First-principles data

formula & space group & system & method & result \\
\hline
cubic ordered TlMg$_{0.5}$Zn$_{0.5}$H$_{3}$ & No. 225 & - & PBEsol & directionally averaged hole effective mass (harmonic mean) 0.486 m0 \\
Sr2HfTiO6 & P4/mmm & +0.5% uniaxial strain along [100] & r2SCAN & unit-cell edge length c 4.027 angstrom; crystallographic density D$_{x}$ 6.383 g/cm^3; mean NN distance 2.146 angstrom; shortest bond length from O to its first coordination sphere 1.953 angstrom; d$_{max}$ from O to its first coordination shell 2.056 angstrom; mean strain normal to the load axis -0.124 % \\
trigonal ordered Hf$_{0.5}$Ti$_{0.5}$O$_{2}$ & No. 164 & - & r2SCAN & directionally averaged hole effective mass (harmonic mean) 1.454 m0 \\
AlB5N6 & R32 & -1% biaxial strain in the (0001) plane & GFN1-xTB (tight binding) & directionally averaged hole effective mass (harmonic mean) 1.441 m0; strain-induced change in total energy 5.833 meV/atom; mean in-plane stress σ$_{∥}$ (positive = tensile) -9.298 GPa \\